When La₃In₂Ga₂ (001) (space group C2/m) (t_film = 7.8 Å) is calculated with BLYP, the work function Φ is 2.3 eV.
We ran r²SCAN+rVV10 on the (010) surface of ScCoTiSi2 (space group C2/m) (7.7 Å film) and found that its work function Φ is 4.4 eV.
We ran DFT (r2SCAN) on YbZnSn (112̄0) (space group P6₃mc) (t_film = 9.2 Å) and found that its work function Φ is 3.7 eV.
When CoPd₃ (112̄0) (space group R3̄m) (t_film = 8.1 Å) is calculated with MS-B86bl, the work function Φ is 4.4 eV.
When Ta₆WMo₅ (001) (space group Immm) (t_film = 13.5 Å) is calculated with DFT (PBEsol), the work function Φ is 4.7 eV.
We ran hybrid DFT (HSE06) on La₄CSe₃ (010) (space group P2/c) (t_film = 8.4 Å) and found that its work function Φ is 2.6 eV.
We ran BLYP on ZrIrPtZn (100) (space group I4̄m2) (t_film = 4.1 Å) and found that its work function Φ is 3.3 eV.
When the (001) surface of CaZrP (space group P4/nmm) (7.7 Å film) is calculated with DFT (PBEsol) (remark: doubtful), the work function Φ is 2.1 eV.
We ran r²SCAN+rVV10 on TiTaW₂ (010) (space group Imm2) (t_film = 9.0 Å) and found that its work function Φ is 4.9 eV.
We ran BEEF-vdW on Pt₅Al (100) (space group C2/m) (t_film = 17.2 Å) and found that its work function Φ is 5.5 eV.
When the (101) surface of Nb5Te4 (space group I4/m) (6.8 Å film) is calculated with DFT (PBEsol), the work function Φ is 3.9 eV.
We ran rVV10 on a sheet of Nb2CSe2 (space group P-3m1) (2 layers) and found that its work function Φ is 5.2 eV.
We ran DFT (PBEsol) on Hf₄CoAg (101) (space group P4/mmm) (t_film = 9.1 Å) and found that its work function Φ is 3.3 eV.
We ran hybrid DFT (HSE06) on a freestanding sheet of Sb₃Se₄ (remark: doubtful) and found that its work function Φ is 4.5 eV.
We ran MS1 on the (010) surface of Mo2Si3C5 (space group Imm2) (22.9 Å film) and found that its work function Φ is 5.0 eV.
We ran DFT (r2SCAN) on a (101̄1) thin film of RhPt (film thickness ~9 Å, {533}-oriented with respect to the parent cubic axes, Ag in place of the outermost Pt) and found that its work function Φ is 4.7 eV.
When AgAuSn (110) (space group F4̄3m) (t_film = 6.8 Å) is calculated with DFT (r2SCAN), the work function Φ is 4.5 eV.
When Hf₃MnIr₂ (110) (space group P4/mmm) (t_film = 4.6 Å) is calculated with HSE03, the work function Φ is 4.1 eV.
We ran DFT (PBEsol) on CoPd₄Al₅ (110) (space group P4/mmm) (t_film = 4.2 Å) and found that its work function Φ is 4.9 eV.
We ran DFT (r2SCAN) on Au₃Ag (100) (space group I4/mmm) (t_film = 6.1 Å) (remark: doubtful) and found that its work function Φ is 4.9 eV.
We ran hybrid DFT (HSE06) on ZrNb₂MoN₄ (112̄0) (space group P3m1) (t_film = 7.5 Å) and found that its work function Φ is 3.9 eV.
When the (0001) surface of Ir4Co (space group R-3m) (10.8 Å film) is calculated with PBEsol+SOC, the work function Φ is 5.6 eV.
When Sr₂Ca₂In₂N (110) (space group I4₁/amd) (t_film = 9.1 Å) is calculated with vdW-DF2, the work function Φ is 2.9 eV.
When Heusler Rh₂NiSn (110) (t_film = 8.6 Å) is calculated with hybrid DFT (HSE06) (remark: doubtful), the work function Φ is 4.5 eV.